Simulation summary

r²SCAN+rVV10 gives the (210) surface plane of orthorhombic aluminum oxyfluoride (AlOF) (Pnma) an E_surf of 1.4 J/m2. r2SCAN meta-GGA gives the (10-13) surface of Pd2InGa (P63/mmc) an E_surf of 1.2 J/m2.